At the the bands' velocities (r2SCAN, with PBEsol's spin-orbit correction) level, Zr$_{2}$Be$_{2}$Tl (Cmmm, no. 65) shows a plasma frequency (r2SCAN, with any SOC correction) of 3.29 eV.

According to r2SCAN meta-GGA, Ni$_{7}$PtGe$_{8}$ (010) (P$\bar{1}$, no. 2) (treated as non-magnetic) has a surface formation energy of 1.44 J/m^2.

According to HSE06 hybrid DFT, GeSe$_{2}$ (R$\bar{3}$m, no. 166) has a theoretical band gap of 0.32 eV. Experiment gives GeSe2 (amorphous) an optical gap of 2.2 eV (optical absorption).

According to Boltzmann equation in the hybrid HSE06, Hg3CdTe4 (P-43m) (temperature: 300) (remark: k-mesh untested) has a direction-averaged lattice thermal conductivity κ$_{lat}$ at room temperature from the HSE06 phonon BTE of 1.10 W/mK, a smallest principal value of the HSE06 BTE lattice thermal conductivity tensor at room temperature of 1.10 W/mK and a κ$_{ph}$ anisotropy ratio (max/min, 300 K, HSE06-BTE) of 1.00.

At the HSE06 hybrid DFT level, Sr2ScNbO6 (P21/c) shows a theoretical minimum direct band gap of 4.62 eV.

At the evGW0 from r2SCAN level, orthorhombic ZnSiN2 (Pna21) shows a minimum vertical QP gap in eigenvalue-only self-consistent GW with fixed W (evGW0) of 5.80 eV.

At the r2SCAN+rVV10 level, Ga$_{4}$BiSb$_{3}$ (P$\bar{4}$3m, no. 215) (wavelength: 270, thickness: 10) (remark: only rough, in a semimetal) shows a principal plasma energy ratio ħω_p,mid/ħω_p,max of 1.

At the r2SCAN meta-GGA level, tetragonal DyIr2Si2 (No. 139) shows a V/N of 16.3 Å³ per atom.

According to r2SCAN meta-GGA, TiWTc (Cmcm, no. 63) has a theoretical band gap of 0.00 eV.

According to r2SCAN meta-GGA, orthorhombic Al2Cu2NbTa(001) (Amm2) has a surface formation energy of 2.32 J/m^2.

According to DFT-LDA, ZrTa2B4 (Immm) (compare: mixture) has a LDA equilibrium volume of 10.43 Å³ per atom and a LDA formation energy of -0.935 eV per atom.

At the r2SCAN meta-GGA level, Co$_{13}$Ir$_{2}$ (P$\bar{1}$, no. 2) shows a shear modulus of elasticity of 107 GPa and a tensile modulus of 274 GPa.